First-principles data

[mBEEF] W3TaS2Se4Te2 [P3m1], P3m1-ordered, unlike-pair fraction 8%: density of states N(E) averaged over approximately EF ± 0.4 eV = 0.195 states/eV per atom
[MACE-MPA-0+D3(BJ) (machine-learned potential)] SrNiSO6 [P312]: modulus of rigidity (Hill average) = 53.89 GPa, VRH Young's modulus = 139.7 GPa, c11 = 251.3 GPa, c12 = 107.9 GPa, c13 = 52.83 GPa, c33 = 152.0 GPa